Simulation summary

TiZrSb (I4/mmm)
functional: r2SCAN meta-GGA
plasma frequency ω$_{p}$: 1.98 eV
square root of the mean-square Fermi velocity: 2.81 ×10⁵ m/s
resistivity–mean free path product (ρλ): 40.0 ×10⁻¹⁶ Ω m²
ħω_p,min: 1.53 eV
ω$_{p}$,max: 2.16 eV
resistivity–mean free path product along the best axis: 34.2 ×10⁻¹⁶ Ω m²

RhKP (P4/nmm)
functional: r2SCAN+rVV10
plasma frequency ω$_{p}$: 3.09 eV
square root of the mean-square Fermi velocity: 4.33 ×10⁵ m/s
resistivity–mean free path product (ρλ): 23.4 ×10⁻¹⁶ Ω m²
ħω_p,min: 0.79 eV
ω$_{p}$,max: 3.74 eV
resistivity–mean free path product along the best axis: 16.0 ×10⁻¹⁶ Ω m²

ZnEuGeS$_{4}$ (Fddd)
functional: r2SCAN meta-GGA
plasma frequency ω$_{p}$: 0.55 eV
square root of the mean-square Fermi velocity: 0.80 ×10⁵ m/s
resistivity–mean free path product (ρλ): 231 ×10⁻¹⁶ Ω m²
ħω_p,min: 0.47 eV
ω$_{p}$,max: 0.63 eV
resistivity–mean free path product along the best axis: 195 ×10⁻¹⁶ Ω m²

Sn$_{3}$La$_{5}$Ba (P6$_{3}$/mcm)
functional: r2SCAN meta-GGA
plasma frequency ω$_{p}$: 2.22 eV
square root of the mean-square Fermi velocity: 2.98 ×10⁵ m/s
resistivity–mean free path product (ρλ): 32.3 ×10⁻¹⁶ Ω m²
ħω_p,min: 1.60 eV
ω$_{p}$,max: 3.12 eV
resistivity–mean free path product along the best axis: 17.1 ×10⁻¹⁶ Ω m²

La2IrCuGe4 (Amm2)
functional: r2SCAN meta-GGA
plasma frequency ω$_{p}$: 3.44 eV
square root of the mean-square Fermi velocity: 5.27 ×10⁵ m/s
resistivity–mean free path product (ρλ): 23.5 ×10⁻¹⁶ Ω m²
ħω_p,min: 2.03 eV
ω$_{p}$,max: 3.99 eV
resistivity–mean free path product along the best axis: 18.1 ×10⁻¹⁶ Ω m²

Mg$_{2}$ScSr (P4/mmm)
functional: r2SCAN meta-GGA
plasma frequency ω$_{p}$: 3.79 eV
square root of the mean-square Fermi velocity: 4.31 ×10⁵ m/s
resistivity–mean free path product (ρλ): 15.3 ×10⁻¹⁶ Ω m²
ħω_p,min: 2.88 eV
ω$_{p}$,max: 4.17 eV
resistivity–mean free path product along the best axis: 13.0 ×10⁻¹⁶ Ω m²

NiZr3S6 (R-3)
functional: r2SCAN meta-GGA
plasma frequency ω$_{p}$: 1.53 eV
square root of the mean-square Fermi velocity: 2.29 ×10⁵ m/s
resistivity–mean free path product (ρλ): 51.8 ×10⁻¹⁶ Ω m²
ħω_p,min: 1.35 eV
ω$_{p}$,max: 1.61 eV
resistivity–mean free path product along the best axis: 47.6 ×10⁻¹⁶ Ω m²

Mn2V3Te8 (C2/m)
functional: r2SCAN+rVV10
plasma frequency ω$_{p}$: 1.71 eV
square root of the mean-square Fermi velocity: 2.58 ×10⁵ m/s
resistivity–mean free path product (ρλ): 51.1 ×10⁻¹⁶ Ω m²
ħω_p,min: 1.56 eV
ω$_{p}$,max: 1.85 eV
resistivity–mean free path product along the best axis: 43.0 ×10⁻¹⁶ Ω m²